When a neutral missing Ge atom in Ti₆Ge₅ in Ibam, No. 72 (Wyckoff 4a, (x, y, z) = (0, 0, 0.25), Ge-rich chemical potentials) is calculated with r2SCAN, the E_form is 2.3 eV.
We ran r2SCAN+rVV10 on a neutral C vacancy in C6H8CdCl2N2 in P21/m (site 4f at 0.21 0.16 0.52, C-rich) and found that its E_form is 0.7 eV.
We ran r2SCAN on a neutral missing Fe atom in Ba₃FeN₃ in P6₃/m, No. 176 (Fe-rich chemical potentials) and found that its E_form is 3.4 eV.
We ran r2SCAN+U on a neutral O vacancy in CaFeO3 in Pnma (site 8d at 0.21 0.54 0.71, O-rich) and found that its E_form is 1.0 eV.
When a neutral missing Cu atom in CuZn₂GaTe₄ in I4̄2m, No. 121 (Cu-rich chemical potentials) is calculated with r2SCAN+rVV10, the E_form is 0.4 eV.
We ran r2SCAN on a neutral missing O atom in niobium oxide phosphate in Pna2₁, No. 33 (Wyckoff 4a, (x, y, z) = (0.12, 0.34, 0.71), O-rich chemical potentials) and found that its E_form is 4.6 eV.
We ran r2SCAN on a neutral missing Si atom in silver metasilicate in P2₁2₁2₁, No. 19 (Si-rich chemical potentials) (remark: ends as Ag on Si's site beside a vacancy of Ag) and found that its E_form is 11.2 eV.
We ran r2SCAN on a neutral missing Pd atom in Sr₂Pd in Pnma, No. 62 (Pd-rich chemical potentials) and found that its E_form is 1.7 eV.
When a neutral P vacancy in TmNi2P2 in I4/mmm (P-rich) is calculated with r2SCAN, the E_form is 2.6 eV.
We ran r2SCAN on a neutral missing Ti atom in rubidium hexafluorotitanate(IV) in P6₃mc, No. 186 (Ti-rich chemical potentials) and found that its E_form is 19.9 eV.
When a neutral missing O atom in B-ditantalum pentoxide in C2/c, No. 15 (8f (0.11, 0.45, 0.98), under oxygen-rich growth conditions) is calculated with r2SCAN, the E_form is 6.6 eV.
When a neutral missing S atom in 1T-zirconium disulphide in P3̄m1, No. 164 (S-rich chemical potentials) is calculated with r2SCAN+rVV10, the E_form is 3.6 eV.